According to r²SCAN, NaCuNpSe3 (Cmcm) has an electrons per atom (filled shells, Cu 3d) of 9.7, a band centre from the valence band top (filled shells, Cu 3d) of -1.88 eV, an electrons per atom (filled shells, Np 6d) of 2.4, an electrons per atom (filled shells, Np 5f) of 4.0, a band centre from the valence band top (filled shells, Np 5f) of -0.80 eV and an electrons per atom (filled shells, Se 4p) of 4.6.
According to r²SCAN, Cu3Au2 (C2/m) has an electrons per atom (filled shells, Cu 3d) of 9.8, a band centre from the Fermi level (filled shells, Cu 3d) of -2.61 eV, an electrons per atom (filled shells, Au 5d) of 9.7 and a band centre from the Fermi level (filled shells, Au 5d) of -4.93 eV.
According to r²SCAN, Cu2AlS3 (Cc) has an electrons per atom (filled shells, Cu 3d) of 9.6, a band centre from the Fermi level (filled shells, Cu 3d) of -2.17 eV, an electrons per atom (filled shells, Al 3p) of 1.6, an electrons per atom (filled shells, S 3p) of 4.8 and a band centre from the Fermi level (filled shells, S 3p) of -3.80 eV.
At the r²SCAN level, La4Pd3Ge (Pmm2) shows an electrons per atom (filled shells, La 5d) of 2.0, a band centre from the Fermi level (filled shells, La 5d) of -2.11 eV, an electrons per atom (filled shells, La 4f) of 0.2, a band centre from the Fermi level (filled shells, La 4f) of -1.92 eV, an electrons per atom (filled shells, Pd 4d) of 9.2 and a band centre from the Fermi level (filled shells, Pd 4d) of -3.39 eV.
At the r²SCAN level, CsRb(IO3)2 (Pm) shows an electrons per atom (filled shells, O 2p) of 5.0 and a band centre from the valence band top (filled shells, O 2p) of -2.15 eV.
According to r²SCAN, Mg2ZnTeO6 (R3) has an electrons per atom (filled shells, Zn 3d) of 9.9, a band centre from the valence band top (filled shells, Zn 3d) of -3.97 eV, an electrons per atom (filled shells, Te 5s) of 0.7, a band centre from the valence band top (filled shells, Te 5s) of -9.23 eV, an electrons per atom (filled shells, Te 5p) of 1.2 and a band centre from the valence band top (filled shells, Te 5p) of -5.17 eV.
At the r2SCAN+rVV10 level, Ba2ZnGaN (P2_1/m) shows an electrons per atom (filled shells, Ba 5p) of 5.9, a band centre from the Fermi level (filled shells, Ba 5p) of -13.16 eV, an electrons per atom (filled shells, Zn 3d) of 9.9, a band centre from the Fermi level (filled shells, Zn 3d) of -7.06 eV, an electrons per atom (filled shells, Ga 4s) of 1.7 and a band centre from the Fermi level (filled shells, Ga 4s) of -5.59 eV.
According to r²SCAN, La8Si5Sb (I-4) has an electrons per atom (filled shells, Sb 5s) of 1.5, a band centre from the Fermi level (filled shells, Sb 5s) of -9.33 eV, an electrons per atom (filled shells, Sb 5p) of 3.6 and a band centre from the Fermi level (filled shells, Sb 5p) of -2.57 eV.
At the r²SCAN level, δ-Pu (Fm-3m) shows an electrons per atom (filled shells, Pu 6d) of 2.1, a band centre from the Fermi level (filled shells, Pu 6d) of -1.60 eV, an electrons per atom (filled shells, Pu 5f) of 5.4 and a band centre from the Fermi level (filled shells, Pu 5f) of -1.00 eV.
According to r2SCAN+U, Bi4Mn6O19 (I23) has an electrons per atom (filled shells, O 2p) of 4.9 and a band centre from the Fermi level (filled shells, O 2p) of -2.91 eV.
According to r2SCAN+U, Tl2AgNpBr8 (P2/m) has an electrons per atom (filled shells, Np 5f) of 3.8, a band centre from the Fermi level (filled shells, Np 5f) of -1.74 eV, an electrons per atom (filled shells, Br 4p) of 5.3 and a band centre from the Fermi level (filled shells, Br 4p) of -1.91 eV.
According to r²SCAN, Sr2CoPdAs4 (Amm2) has an electrons per atom (filled shells, Co 3d) of 7.9, a band centre from the Fermi level (filled shells, Co 3d) of -1.98 eV, an electrons per atom (filled shells, Pd 4d) of 9.3, a band centre from the Fermi level (filled shells, Pd 4d) of -3.63 eV, an electrons per atom (filled shells, As 4s) of 1.7 and a band centre from the Fermi level (filled shells, As 4s) of -11.15 eV.
At the r²SCAN level, Ce3Sn7 (Cmmm) shows an electrons per atom (filled shells, Ce 5d) of 2.4, a band centre from the Fermi level (filled shells, Ce 5d) of -2.50 eV, an electrons per atom (filled shells, Ce 4f) of 1.2, a band centre from the Fermi level (filled shells, Ce 4f) of -0.43 eV, an electrons per atom (filled shells, Sn 5s) of 1.4 and a band centre from the Fermi level (filled shells, Sn 5s) of -7.06 eV.
According to r²SCAN, KGdF4 (Pnma) has an electrons per atom (filled shells, K 3p) of 6.0, a band centre from the valence band top (filled shells, K 3p) of -9.23 eV, an electrons per atom (filled shells, Gd 5d) of 0.9, a band centre from the valence band top (filled shells, Gd 5d) of -2.24 eV, an electrons per atom (filled shells, Gd 4f) of 7.0 and a band centre from the valence band top (filled shells, Gd 4f) of -0.76 eV.
According to r²SCAN, KGa(CO3)2 (R-3) has an electrons per atom (filled shells, K 3p) of 6.0, a band centre from the valence band top (filled shells, K 3p) of -10.97 eV, an electrons per atom (filled shells, Ga 4s) of 0.5, a band centre from the valence band top (filled shells, Ga 4s) of -7.85 eV, an electrons per atom (filled shells, Ga 4p) of 0.9 and a band centre from the valence band top (filled shells, Ga 4p) of -6.10 eV.
At the r²SCAN level, Sr2RhIr3As4 (P-4m2) shows an electrons per atom (filled shells, Rh 4d) of 8.3, a band centre from the Fermi level (filled shells, Rh 4d) of -2.76 eV, an electrons per atom (filled shells, Ir 5d) of 8.1, a band centre from the Fermi level (filled shells, Ir 5d) of -3.07 eV, an electrons per atom (filled shells, As 4s) of 1.6 and a band centre from the Fermi level (filled shells, As 4s) of -12.09 eV.
At the r²SCAN level, YAu2Al4Si (P4/nmm) shows an electrons per atom (filled shells, Si 3p) of 3.2 and a band centre from the Fermi level (filled shells, Si 3p) of -3.90 eV.
According to r²SCAN, Al2S3 (C2/m) has an electrons per atom (filled shells, Al 3p) of 1.6, an electrons per atom (filled shells, S 3p) of 4.8 and a band centre from the valence band top (filled shells, S 3p) of -2.83 eV.
At the r²SCAN level, SrMg3TiN4 (I4_1/a) shows an electrons per atom (filled shells, Ti 3d) of 2.3, a band centre from the valence band top (filled shells, Ti 3d) of -2.08 eV, an electrons per atom (filled shells, N 2p) of 4.7 and a band centre from the valence band top (filled shells, N 2p) of -1.64 eV.
At the r²SCAN level, ScFe8Al3 (P3m1) shows an electrons per atom (filled shells, Sc 3d) of 2.0, a band centre from the Fermi level (filled shells, Sc 3d) of -1.93 eV, an electrons per atom (filled shells, Fe 3d) of 6.8, a band centre from the Fermi level (filled shells, Fe 3d) of -2.45 eV, an electrons per atom (filled shells, Al 3p) of 2.6 and a band centre from the Fermi level (filled shells, Al 3p) of -3.63 eV.
At the r²SCAN level, antiperovskite Ce3AlN shows an electrons per atom (filled shells, N 2p) of 3.8 and a band centre from the Fermi level (filled shells, N 2p) of -3.55 eV.
At the r²SCAN level, La2InSn5 (Pbam) shows an electrons per atom (filled shells, In 5p) of 1.7, a band centre from the Fermi level (filled shells, In 5p) of -3.20 eV, an electrons per atom (filled shells, Sn 5s) of 1.5, a band centre from the Fermi level (filled shells, Sn 5s) of -7.09 eV, an electrons per atom (filled shells, Sn 5p) of 2.4 and a band centre from the Fermi level (filled shells, Sn 5p) of -2.72 eV.
According to r²SCAN, BaAuZnGe2 (I-4m2) has an electrons per atom (filled shells, Ba 5p) of 6.0, a band centre from the Fermi level (filled shells, Ba 5p) of -13.43 eV, an electrons per atom (filled shells, Au 5d) of 9.7, a band centre from the Fermi level (filled shells, Au 5d) of -4.85 eV, an electrons per atom (filled shells, Zn 3d) of 10 and a band centre from the Fermi level (filled shells, Zn 3d) of -7.51 eV.
At the r²SCAN level, Y2Ir2Ag (Immm) shows an electrons per atom (filled shells, Y 4d) of 2.0, a band centre from the Fermi level (filled shells, Y 4d) of -2.67 eV, an electrons per atom (filled shells, Ir 5d) of 8.1, a band centre from the Fermi level (filled shells, Ir 5d) of -2.57 eV, an electrons per atom (filled shells, Ag 4d) of 9.7 and a band centre from the Fermi level (filled shells, Ag 4d) of -5.03 eV.
According to r2SCAN+U, CrGeNbO6 (P4_2nm) has an electrons per atom (filled shells, Nb 4d) of 2.4, a band centre from the valence band top (filled shells, Nb 4d) of -4.66 eV, an electrons per atom (filled shells, O 2p) of 4.9 and a band centre from the valence band top (filled shells, O 2p) of -3.46 eV.
At the r²SCAN level, HfAuZn (P6_3/mmc) shows an electrons per atom (filled shells, Hf 5d) of 3.5, a band centre from the Fermi level (filled shells, Hf 5d) of -2.84 eV, an electrons per atom (filled shells, Au 5d) of 9.4, a band centre from the Fermi level (filled shells, Au 5d) of -5.86 eV, an electrons per atom (filled shells, Zn 3d) of 10 and a band centre from the Fermi level (filled shells, Zn 3d) of -7.60 eV.
According to r2SCAN+U, KMnHP3O10 (P-1) has an electrons per atom (filled shells, K 3p) of 6.0, a band centre from the valence band top (filled shells, K 3p) of -11.66 eV, an electrons per atom (filled shells, Mn 3d) of 4.8, a band centre from the valence band top (filled shells, Mn 3d) of -3.67 eV, an electrons per atom (filled shells, H 1s) of 0.4 and a band centre from the valence band top (filled shells, H 1s) of -8.30 eV.
According to r2SCAN+rVV10, C24H30B2N2O2 (P-1) has an electrons per atom (filled shells, O 2p) of 4.6, a band centre from the valence band top (filled shells, O 2p) of -4.61 eV, an electrons per atom (filled shells, N 2p) of 3.2 and a band centre from the valence band top (filled shells, N 2p) of -6.26 eV.
According to r²SCAN, BaHgF6 (R-3m) has an electrons per atom (filled shells, Ba 5p) of 6.0, a band centre from the valence band top (filled shells, Ba 5p) of -8.85 eV, an electrons per atom (filled shells, Hg 5d) of 9.3, a band centre from the valence band top (filled shells, Hg 5d) of -5.50 eV, an electrons per atom (filled shells, F 2p) of 5.6 and a band centre from the valence band top (filled shells, F 2p) of -1.82 eV.
At the r²SCAN level, YBi2O4Br (P4/mmm) shows an electrons per atom (filled shells, Y 4d) of 1.1, a band centre from the valence band top (filled shells, Y 4d) of -3.00 eV, an electrons per atom (filled shells, Bi 6s) of 1.7, a band centre from the valence band top (filled shells, Bi 6s) of -8.32 eV, an electrons per atom (filled shells, Bi 6p) of 1.4 and a band centre from the valence band top (filled shells, Bi 6p) of -3.49 eV.
At the r2SCAN+rVV10 level, BaRh4Bi12 (Im-3) shows an electrons per atom (filled shells, Bi 6p) of 3.2 and a band centre from the Fermi level (filled shells, Bi 6p) of -3.13 eV.
At the r2SCAN+rVV10 level, Ga2Te2Se (Cc) shows an electrons per atom (filled shells, Ga 4s) of 1.1, a band centre from the valence band top (filled shells, Ga 4s) of -7.54 eV, an electrons per atom (filled shells, Ga 4p) of 1.8, an electrons per atom (filled shells, Te 5s) of 1.7, a band centre from the valence band top (filled shells, Te 5s) of -11.23 eV and an electrons per atom (filled shells, Te 5p) of 4.2.